* BaPt5 (space group P6/mmm, #191): r2SCAN ΔEf -0.57 eV/atom
* BaSrNb2O6 (space group Fm-3m, #225): r2SCAN ΔEf -3.10 eV/atom
* Ca4Y2Th2Te11 (space group P-3m1, #164): r2SCAN+rVV10 ΔEf -1.66 eV/atom
* CrOF (space group P42/m): r2SCAN+U ΔEf -2.63 eV/atom
* LaGdCuO4 (space group I4mm, #107): r2SCAN ΔEf -2.87 eV/atom
* MnBrCl (space group P212121): r2SCAN+U+rVV10 ΔEf -1.42 eV/atom
* Ba6Bi2AsN (space group Fm-3m, #225): r2SCAN+rVV10 ΔEf -1.04 eV/atom
* YOBr (space group P4/nmm, #129): r2SCAN+D4 ΔEf -3.26 eV/atom